- LiSb3O4I2 (Amm2): r2SCAN meta-GGA formation energy -1.29 eV/atom
- iron sesquioxide (Fe2O3) (R-3c, rhombohedral): LAK (remark: doubtful: it includes the strain energy of another functional's geometry) formation energy -1.40 eV/atom [expt.: formation enthalpy -198.5 kcal/mol, or -1.722 eV/atom (291 K)]
- TaIr2 (Cmcm): PET-OMat-S (machine-learned potential) formation energy -0.50 eV/atom
- TiSc2N2 (Immm, orthorhombic): r2SCAN meta-GGA formation energy -1.66 eV/atom
- ZnRh2Pt (I4/mmm): r2SCAN+SOC formation energy -0.23 eV/atom
- zinc(II) iodide (ZnI2) (P-3m1, trigonal): rVV10 formation energy -0.81 eV/atom [expt.: formation enthalpy -208 kJ/mol (CdI2 type)]
- BiAu3Se4 (I-42m, tetragonal): r2SCAN meta-GGA formation energy 0.02 eV/atom
- CaFr2Cl4 (I4/mmm, tetragonal): DFT (PBEsol) formation energy -2.22 eV/atom